First-principles data

| Formula | Space group | System | Theory | Remark | Photon energy at which the absorption coefficient reaches 1 μm⁻¹ [eV] |
|---|---|---|---|---|---|
| cadmium beryllium sulfide Cd4BeS5 | I-4 | gap: HSE06, wavelength: 589, thickness: 30 | r²SCAN with independent particles and HSE06's gap, where absorption reaches 1 per μm | - | 2.67 |
| lutetium tungsten oxide LuWO4 | P2/c | - | r²SCAN+U with independent particles and r²SCAN+U's gap, where absorption reaches 1 per μm | by direct transitions alone, 0.34 eV above the indirect gap | 1.87 |
| Cu2GaBS4 | I-4 | gap: HSE06, wavelength: 589, thickness: 500 | r²SCAN with independent particles and HSE06's gap, where absorption reaches 1 per μm | - | 3.20 |
| calcium manganese tin oxide CaMnSnO4 | Pmc21 | gap: own, wavelength: 589, thickness: 50 | r²SCAN+U with independent particles and r²SCAN+U's gap, where absorption reaches 1 per μm | 1.12 eV above the gap | 2.56 |